Calculated properties

Q: What does DFT-r2SCAN give for Pt incorporated on the Ti sublattice (site 2 of 2) in γ-Ti3O5 (site fraction 1/12)?
A: The substitution energy E_sub is 6.10 eV.

Q: What does PBEsol+DMFT give for L12 Fe3Ga?
A: The maximum dynamically screened moment of a d shell in the paramagnetic state is 1.766 μB and the highest instantaneous on-site magnetic moment of the d electrons is 2.320 μB.